DFT results

With hybrid DFT (HSE06), we obtain for Ge3 O8 Si1 in No. 5 (remark: doubtful: it includes the strain energy of another functional's geometry) an excess enthalpy over a mechanical mixture of P41212 SiO$_{2}$ and P41212 GeO$_{2}$ of 5.107 meV per atom.

Calculations on the (110) facet of tetragonal lithium indium oxide (thickness t = 9.2 Å) with HSE06@PBE yield an E$_{vac}$ − E$_{CBM}$ of 3.6 eV.

With DFT (r2SCAN), we obtain for the (100) facet of Pt2 Si2 Th1 in No. 129 (thickness t = 8.5 Å) a γ$_{surf}$ of 1.5 J m-2.

With PET-OMat-S+D3(BJ) (machine-learned potential), we obtain for Cd5 Hg1 Se3 Te3 in No. 8 a formation energy from the elements of -0.4 eV atom⁻¹.